* La3Ir2Pd2Ge4 in Immm, No. 71, iridium-193 Mössbauer spectra: DFT (r2SCAN) isomer shift against Ir metal (Ir) -0.45 mm/s
* BaLa2(TeO6)(O2) in P-1, No. 2: DFT (r2SCAN) energy above hull 118 meV/atom, cohesive energy 5.41 eV/atom, density 5.08 g/cm³, formation energy with spin-orbit coupling -2.498 eV/atom